Task: estimate the HSE06 hybrid DFT result for Ga3Cu3Te4Se2 [C2, #5].
Answer: calculated least direct gap 1.31 eV

Task: estimate the HSE06 hybrid DFT result for Au2CaO4 [I41/a, #88].
Answer: calculated least direct gap 3.45 eV, calculated band gap with spin-orbit coupling 3.28 eV, density 9.07 g/cm³ and energy above competing phases -156 meV/atom

Q: What does r2SCANh give for CsSrSiO4H [P21, #4]?
A: The calculated least direct gap is 4.99 eV, the calculated band gap with spin-orbit coupling is 4.84 eV, the density is 3.64 g/cm³ and the energy above competing phases is 148 meV/atom.

Task: estimate the r2SCAN meta-GGA result for Cu2CaO2 [I41/amd, #141].
Answer: calculated least direct gap 1.70 eV

Task: estimate the HSE06 hybrid DFT result for SnRb2O2 [P-1, #2].
Answer: calculated least direct gap 2.26 eV

Task: estimate the HSE06 hybrid DFT result for PtMnF6 [R-3, #148].
Answer: calculated least direct gap 3.07 eV

Task: estimate the r2SCAN meta-GGA result for YAl3C3 [P63/mmc].
Answer: calculated least direct gap 1.23 eV

Q: What does r2SCAN+rVV10 give for kesterite-type ZnCu2SiTe4?
A: The calculated least direct gap is 0.91 eV.
In the lab, ZnCu2SiTe4 (tetragonal, I-42m) shows a band gap of 1.47 eV.

Q: What does HSE06 hybrid DFT give for Ag2InGaO4 [P2/m]?
A: The calculated least direct gap is 1.79 eV, the calculated band gap with spin-orbit coupling is 1.68 eV, the density is 7.20 g/cm³ and the energy above competing phases is 28 meV/atom.

Q: What does HSE06 hybrid DFT give for PbGeS3 [P21/c, #14]?
A: The calculated least direct gap is 2.88 eV.
In experiments on it, the band gap is 2.4 eV (monoclinic).

Q: What does HSE06 hybrid DFT give for Cd2MgO3 [Cmc21, #36]?
A: The calculated least direct gap is 2.26 eV, the density is 5.63 g/cm³ and the energy above competing phases is 39 meV/atom.

Q: What does HSE06 hybrid DFT give for MoTeSe [P-3m1, #164]?
A: The calculated least direct gap is 1.67 eV.

Q: What does B3LYP give for Y2ScN3 [P-3m1]?
A: The calculated least direct gap is 2.11 eV, the calculated band gap with spin-orbit coupling is 1.48 eV, the density is 5.32 g/cm³ and the energy above competing phases is 53 meV/atom.

Q: What does HSE06 hybrid DFT give for β-hafnium molybdate [C2/c, #15]?
A: The calculated least direct gap is 4.46 eV.

Q: What does HSE06 hybrid DFT give for AlLu3O6 [R-3, #148]?
A: The calculated least direct gap is 6.31 eV and the calculated band gap with spin-orbit coupling is 6.11 eV.

Q: What does HSE06 hybrid DFT give for Zn3Zr2O7 [Cmc21]?
A: The calculated least direct gap is 4.56 eV and the calculated band gap with spin-orbit coupling is 4.56 eV.